DFT results

BiSbSeTe2 (space group P2/m, no. 10), I(Te) (next to 2 Bi and 1 Sb), 25% I doping by r2SCAN+D3(BJ) => lattice parameter along the a axis 7.782 angstrom, lattice constant b 4.217 angstrom, lattice constant c 10.41 angstrom, doped-site bond distance d_avg, averaged over the 3 nearest neighbours 3.236 angstrom, relative change in mean atomic volume 3.164 %